Computed values

Calculations on an In atom (bonded to 6 O at 2.11 to 2.59 Å) in amorphous form of In2O3 (defect-free, quenched sample 4) with r2SCAN (remark: such values missed their lab check, which had only other elements; a learned potential made the glass) yield a C_Q (e²qQ/h) of ¹¹⁵In of 220 MHz and an asymmetry parameter η of the electric field gradient tensor of 0.63. Calculations on an In atom (bonded to 5 O; to 6 O without the defect; 2.49 Å from the defect) at an O vacancy (charge +2; the missing O was bonded to 3 In and 1 Ga; nearest metals In at 2.2 Å, Ga at 2.3 Å, In at 2.5 Å, In at 2.6 Å and Ga at 3.8 Å) in amorphous In-Ga oxide (In:Ga = 1:1) with LAK on r2SCAN geometries (remark: such values missed their lab check, which had only other elements; a learned potential made the glass) yield a C_Q (e²qQ/h) of ¹¹⁵In of 326 MHz. Calculations on an In atom (bonded to 5 O; 3.41 Å from the defect) at an O vacancy holding two H (charge 0; as two H on metals; the missing O was bonded to 4 In; nearest metals In at 2.1 Å, In at 2.2 Å, In at 2.2 Å, In at 2.3 Å and Zn at 3.5 Å) in a-InZnO (In:Zn = 1:1) with HSE06 on r2SCAN geometries (remark: such values missed their lab check, which had only other elements; a learned potential made the glass) yield a C_Q (e²qQ/h) of ¹¹⁵In of -201 MHz. With r2SCAN, we obtain for an In atom (bonded to 6 O; 3.92 Å from the defect) at interstitial H (charge -1; as H on metal; nearest metals In at 1.8 Å, In at 2.1 Å, Ga at 2.9 Å, In at 3.6 Å and In at 3.7 Å) in amorphous In-Ga-Zn oxide (In:Ga:Zn = 10:1:1) (remark: such values missed their lab check, which had only other elements; a learned potential made the glass; usually not the lowest form at this charge) a C_Q (e²qQ/h) of ¹¹⁵In of 175 MHz and an asymmetry parameter η of the electric field gradient tensor of 0.56.